Formula & Space group & Method & Remark & Result \\
\hline
Mg4TaN4 & P-1 & r2SCAN & - & density 5.26 g/cm³; energy above competing phases 63 meV/atom; cohesive energy 4.85 eV/atom; states at Fermi level 0.09 per eV per atom \\
NiIn2Te4 & P-3m1 & r2SCAN+rVV10 & - & bulk modulus 29 GPa \\
Ni2Pd7Te & C2/m & PBEsol & the magnetic order is undecided & largest atomic moment 0.85 μB; magnetisation 0.18 T; size of the spin polarisation at Fermi level 51 %; lead of parallel spins over the best other order 0.0 meV per magnetic atom \\
(110) RbNaHfTeO6 surface & F-43m & r2SCAN+rVV10 & - & surface energy 1.82 J/m2 \\